DFT results

| compound | space group | case | method | remark | result |
|---|---|---|---|---|---|
| CsGaGeSeS3 | P1 | - | PBEsol | - | volume 29.0 Å³/atom |
| monoclinic In3Ga4SbAs6 | Cm | - | r2SCAN | - | mean distance from the Sb site to its 4 nearest neighbours 2.724 Å |
| BaCu2 | P6/mmm | - | r2SCAN | - | lowest optical phonon at the zone centre (negative if imaginary) 97.13 cm⁻¹ |
| rhombohedral Lu2PbI2 | R-3m | -0.75% biaxial strain in the (0001) plane | rVV10 | - | density of states within about 0.2 eV of the Fermi level 0.170 states/eV per atom; energy relative to the unstrained cell 0.905 meV/atom; mean in-plane stress, positive in tension -0.468 GPa |
| CuAu-I ordered In0.5Ga0.5As | - | +2% uniaxial strain along [001] | PET-OMat-S+D3(BJ) (machine-learned potential) | without LO-TO splitting | top optical phonon 239 cm-1 |
| monoclinic nitrogen monosulfide | P21/c | at 3 GPa | PET-OMat-S+D3(BJ) (machine-learned potential) | without LO-TO splitting | top optical phonon 965 cm-1 |
| tetragonal BeCd2HgTe4 | I-42m | - | PBEsol | - | energy of formation -0.30 eV/atom |
| cubic Ca4Zr3PbO12 | Im-3m | - | MACE-MPA-0 (machine-learned potential) | - | volume 14.6 Å³/atom |